Simulation summary

monoclinic Cd2 Se1 Te1 (space group Cm), Sb replacing Se (SbSe) (site 3 of 3), Sb doping level: 11.1% | DFT-PBE | lattice parameter a 15.15 angstrom | cell length b 4.551 angstrom | c 12.80 angstrom | mean dopant-site bond length (CN = 4) 2.790 angstrom | change in cell volume per atom 0.929 %
rutile iridium oxide, (110) surface, 6.3 Å thick layer | DFT-PBEsol | electron work function 6.0 eV
rhombohedral Ga1 In2 O6 Sc1 (space group R3) | WC (remark: doubtful: it includes the strain energy of another functional's geometry) | heat of formation -2.2 eV per atom
B2 RuZr, (110) surface, 6.9 Å thick layer | DFT-PBEsol | electron work function 4.4 eV